First-principles data

a-InGaZnO (In:Ga:Zn = 2:1:1), O atom (bonded to 3 In and 1 Ga; to 2 In and 1 Ga without the defect; 2.76 Å from the defect) at interstitial H (charge -1; as H on metal; nearest metals In at 1.9 Å, In at 2.0 Å, Ga at 3.2 Å, Ga at 3.3 Å and In at 3.3 Å) by DFT (r2SCAN) (remark: such values missed their lab check; a learned potential made the glass; usually not the lowest form at this charge) → ¹⁷O C_Q 3.08 MHz, asymmetry parameter of the nuclear quadrupole interaction 0.80
amorphous In-Ga oxide (In:Ga = 3:1), Ga atom (bonded to 5 O; 2.79 Å from the defect) at interstitial H (charge -1; as H on metal; nearest metals In at 1.8 Å, In at 1.9 Å, Ga at 2.8 Å, Ga at 3.2 Å and In at 3.5 Å) by DFT (r2SCAN) (remark: not checked against measurements; a learned potential made the glass; usually not the lowest form at this charge; without the cell's charged background, about 0.2 eV higher per unit of positive charge; with the core hole its sign may differ) → initial-state contribution to the Ga 1s binding energy shift from the average over Ga atoms in the defect-free film 0.17 eV, initial-state Ga 1s core-level binding energy shift relative to the same atom in the defect-free structure -0.04 eV
clean (110) facet of W, MoCl5 adsorbed on a full inhibitor layer of aniline (bound by aniline → C6H6N* + ½ H2; 2.0 per nm²), less one molecule per cell,, 1.48 nm² cell by transition-state theory on rev-vdW-DF2//r2SCAN+rVV10 (remark: not checked against measurements; with estimated vibrations) → Arrhenius E_des for intact molecular desorption at 400 °C 6.52 eV, log10[k_des,mol (s⁻¹)] at 250 °C -44.2, log10[k_des,mol (s⁻¹)] at 400 °C -30.2, log10[k_des,mol (s⁻¹)] at 550 °C -21.3
RuSi (space group Pm-3m, no. 221), 0.2 at.% excess Si by PBEsol + transition-state theory with r2SCAN vibrations (remark: the same calculation in r2SCAN missed its lab check on diffusion in compounds; a lower path may exist) → local Arrhenius slope at 300 °C, as an activation energy, of the net-transport (not tracer) diffusivity of Ru 4.10 eV, log10 D_Ru (cm²/s) at 100 °C, net transport, not tracer -55.2, log10 D_Ru (cm²/s) at 300 °C, net transport, not tracer -35.9, log10 D_Ru (cm²/s) at 400 °C, net transport, not tracer -30.5